DFT results

Task: estimate the DFT-PBE result for a two-dimensional crystal of SnTiSSe3 (Pm, No. 6) (1 layer).
Answer: near-Fermi-level density of states (DOS, window half-width ≈ 0.2 eV) 0.206 states/eV per atom

Task: estimate the rSCAN result for AuHg3S2 (Pmma) (remark: doubtful: it includes the strain energy of another functional's geometry).
Answer: E_f 0.00 eV atom⁻¹

Task: estimate the HSE06@PBE result for the (010) surface plane of hafnium zirconium oxide (HfZrO4) (P21/m, No. 11) (7.2 Å film).
Answer: ionization potential (IP) 7.17 eV

Q: What does MACE-MPA-0 (machine-learned potential) give for P substituting for S (P_S) (site 3 of 4) in hafnium tin sulfide (HfSnS4) (P3m1, No. 156) (1 in 16) (remark: doubtful: it includes the strain energy of another functional's geometry)?
A: The substitution energy is 2.25 eV.

Task: estimate the MACE-MPA-0 (machine-learned potential) result for Cl substituting for O (site 2 of 4) in BaSrRu2O6 (Amm2) (1 in 18).
Answer: substitution energy 1.80 eV

Q: What does DFT-PBE give for Cu2AgNaBa2O4 (P-1, No. 2)?
A: The bulk modulus B is 42 GPa.

Task: estimate the PBE+D3(BJ) result for a two-dimensional crystal of W2S3Se (Cm, No. 8) (2 layers) (remark: doubtful).
Answer: ionization potential (IP) 5.53 eV

Q: What does DFT-PBEsol give for a neutral La vacancy (15-fold site) in La5Sn3 (P63/mcm) (32-atom cell, La-rich)?
A: The formation enthalpy is 2.23 eV.

Q: What does r2SCAN+rVV10 give for the (001) surface of FeSiO3 (C2/c) (7.5 Å film)?
A: The total magnetic moment per atom is 0.80 μB/atom.

Q: What does DFT-PBEsol give for the (001) surface plane of zirconium titanium nitride (Zr2Ti3N5) (C2/m, No. 12) (9.8 Å film)?
A: The theoretical E_g is 0.00 eV.

Q: What does DFT-r2SCAN give for neutral Li at an interstitial site (Li_i) in Hf2S2SeTe (P3m1, No. 156) (24-atom cell)?
A: The near-Fermi-level density of states (DOS, window half-width ≈ 0.4 eV) is 0.276 states/eV per atom.

Task: estimate the DFT-PBEsol result for orthorhombic VCrO4 (110) (9.2 Å film).
Answer: mean nearest-neighbour (NN) spacing 1.728 angstrom, slab thickness d between the centres of the outermost atoms 7.500 angstrom and smallest interatomic separation 1.669 angstrom